First-principles data

We ran MACE-MPA-0 (machine-learned potential) on a 2D slab of GaInSe$_{3}$ (space group R3m) (1-layer slab) (remark: doubtful: it includes the strain energy of another functional's geometry) and found that its formation enthalpy is -0.5 eV/atom.
When ordered In$_{0.5}$Ga$_{0.5}$P$_{0.5}$Sb$_{0.5}$ (space group Pm) is calculated with DFT (PBEsol), the formation enthalpy is -0.1 eV/atom.
We ran DFT (LDA) on Ga3P2As (space group Imm2) and found that its formation enthalpy is -0.4 eV/atom.
We ran SevenNet-l3i5 (machine-learned potential) on ordered Mg$_{0.2}$Cd$_{0.8}$O (space group Cm) and found that its formation enthalpy is -1.3 eV/atom.
When Na$_{2}$SbPN$_{4}$ (space group I-4) is calculated with PET-MAD-S 1.6 (machine-learned potential), the formation enthalpy is -0.4 eV/atom.
We ran PET-OMat-S (machine-learned potential) on Al$_{2}$ScYN$_{4}$ (space group Pmm2) and found that its formation enthalpy is -1.4 eV/atom.
When ordered Cd$_{0.5}$Zn$_{0.5}$Sn$_{0.25}$Ge$_{0.75}$O$_{3}$ (space group R3) is calculated with DFT (PBEsol), the formation enthalpy is -1.6 eV/atom.
We ran PBE+D3(BJ) on BiAgK$_{2}$ (space group Cmcm) and found that its formation enthalpy is -0.3 eV/atom.
When Hf$_{3}$SSe$_{5}$ (space group Cm) is calculated with PBE+D3(BJ), the formation enthalpy is -1.4 eV/atom.
When Mg2CdZn3O6 (space group R3) is calculated with SevenNet-0 (machine-learned potential), the formation enthalpy is -1.8 eV/atom.
When BiAg$_{6}$SbSe$_{6}$ (space group R3) is calculated with PET-OMAD-S+D3(BJ) (machine-learned potential), the formation enthalpy is -0.1 eV/atom.
We ran PBE+D3 on AlGaInAs$_{3}$ (space group Imm2) (remark: doubtful: it includes the strain energy of another functional's geometry) and found that its formation enthalpy is -0.3 eV/atom.